α-Al2O3 (R-3c), Os on Al's site, net spin 1 μB at charge -4 and 2 μB at charge -5, in a metastable form at charge -4 / DD-r²SCAN (remark: one charge is never the lowest (negative U); the same atoms are lower as another defect; an unsure charge correction; such values missed their lab check) / vertical transition energy for radiative electron capture, initial charge state -4: 0.42 eV / vertical optical transition energy for electron ionization at q = -5: 4.34 eV / vertical photoluminescence energy for hole capture at charge -5: 5.81 eV / E_opt (vertical), hole photoionization to the valence band from charge -4: 9.73 eV
α-quartz SiO2 (P3221), point defect Au_Si, overall spin moment 1 μB when the defect charge is 0, 0 μB when it is -1 / HISS (remark: such values missed their lab check) / vertical transition energy for radiative electron capture, initial charge state 0: 5.28 eV / vertical optical transition energy for electron ionization at q = -1: 7.40 eV / vertical photoluminescence energy for hole capture at charge -1: 1.57 eV / E_opt (vertical), hole photoionization to the valence band from charge 0: 3.69 eV